Simulation summary

[TM] Cd2ZnTe3 (space group P1), V substituting for Zn (site 2 of 2), 1 in 4: computed energy gap between occupied and unoccupied states = 0.064 eV
[HSE06] CuHgF5 (space group P-1): computed energy gap between occupied and unoccupied states = 2.195 eV, largest atomic spin magnetic moment = 1.191 Bohr magnetons
[DD-RSH-CAM] Li3ScB2O6 (space group P21/c), Zn substituting for B, 1 out of 8: computed energy gap between occupied and unoccupied states = 4.532 eV, net spin magnetic moment per cell = 1 Bohr magnetons, largest atomic spin magnetic moment = 0.698 Bohr magnetons
[vdW-DF3-opt2] Sn5Ge8Si (space group Cm), Sb substituting for Sn (site 2 of 5), 1 out of 15: computed energy gap between occupied and unoccupied states = 0.000 eV
[LDA] ordered Y3Sc0.5Al0.5N4 (space group P2/m), neutral antisite Sc on the Y sublattice (site 4 of 4), 32-atom host supercell: computed energy gap between occupied and unoccupied states = 0.135 eV
[r²SCAN] AuCr4GaS8 (space group F-43m), neutral Cr vacancy, 28-atom host supercell (remark: not the ground state): computed energy gap between occupied and unoccupied states = 0.159 eV
[HSE06] ordered In0.5Ga0.25Al0.25N (space group P-42m), Pb substituting for Ga, 1 out of 4: computed energy gap between occupied and unoccupied states = 0.000 eV
[DD-r2SCANH] rhombohedral LaAlO3 (space group R-3c), Re substituting for Al, 1 out of 8: computed energy gap between occupied and unoccupied states = 2.935 eV, net spin magnetic moment per cell = 2 Bohr magnetons, largest atomic spin magnetic moment = 1.771 Bohr magnetons
[PBEsol] Ga7As2Sb5 (space group I-4m2), Te substituting for Sb (site 3 of 3), 1 out of 10: computed energy gap between occupied and unoccupied states = 0.000 eV
[DD-r2SCANH] Al2B5N7 (space group Cm), neutral Al vacancy, 70-atom host supercell: computed energy gap between occupied and unoccupied states = 0.758 eV, net spin magnetic moment per cell = 3 Bohr magnetons, largest atomic spin magnetic moment = 0.506 Bohr magnetons
[BEEF-vdW] ordered Ga0.875Al0.125As0.875Sb0.125 (space group R3m), neutral antisite Al on the As sublattice (site 3 of 7), 48-atom host supercell: computed energy gap between occupied and unoccupied states = 0.000 eV
[HSE06] SrLaAgSSe2 (space group Cmcm), As substituting for Se, 1 out of 12: computed energy gap between occupied and unoccupied states = 0.000 eV
[PBEsol] Cu2HgSiSe4 (space group Pmn21), Zn substituting for Si, 1 out of 4: computed energy gap between occupied and unoccupied states = 0.000 eV
[LDA] InSiTe3 (space group P-31m), Co substituting for Te, 1 out of 18: computed energy gap between occupied and unoccupied states = 0.000 eV
[HSE06] LaNbO4 (space group I41/a), Ru substituting for Nb, 1 out of 8: computed energy gap between occupied and unoccupied states = 1.839 eV, net spin magnetic moment per cell = 1 Bohr magnetons, largest atomic spin magnetic moment = 0.542 Bohr magnetons
[PBEsol] Li2BaAs2 (space group I4/mmm), neutral Li vacancy, 45-atom host supercell: computed energy gap between occupied and unoccupied states = 0.000 eV
[HSE06] ordered Y3Ta0.5Nb0.5O7 (space group C2/m), neutral O vacancy (site 4 of 5), 44-atom host supercell (remark: doubtful: two programs disagree under PBEsol): computed energy gap between occupied and unoccupied states = 1.379 eV, net spin magnetic moment per cell = 2 Bohr magnetons
[HSE06] ordered In0.6Ga0.4N (space group R3m), S substituting for N (site 3 of 5), S doping level: 20%: computed energy gap between occupied and unoccupied states = 0.000 eV
[PBEsol] CdHg3Zn2S6 (space group P3m1), B substituting for Zn (site 2 of 2), 1 in 6: computed energy gap between occupied and unoccupied states = 0.000 eV
[PBEsol] ordered In0.5Al0.5P0.5Sb0.5 (space group Cm): computed energy gap between occupied and unoccupied states = 0.000 eV
[mBEEF] HfSe (space group I41md), Pb substituting for Hf, 1 in 18: computed energy gap between occupied and unoccupied states = 0.000 eV
[rev-vdW-DF2] ZrSe2 (space group P63mc), Te substituting for Se (site 2 of 2), 1 in 16: computed energy gap between occupied and unoccupied states = 0.163 eV
[r²SCAN] kesterite Cu2ZnSnS4, Rh substituting for Sn, 1 out of 4: computed energy gap between occupied and unoccupied states = 0.000 eV
[CAM-B3LYP] InVO4-V, Ru substituting for In, 1 out of 8: computed energy gap between occupied and unoccupied states = 5.271 eV, net spin magnetic moment per cell = 1 Bohr magnetons, largest atomic spin magnetic moment = 0.731 Bohr magnetons